1. Ba₃SrIrPt₃ (P6₃/mmc): r2SCAN+rVV10 net spin moment 0.00 μB/atom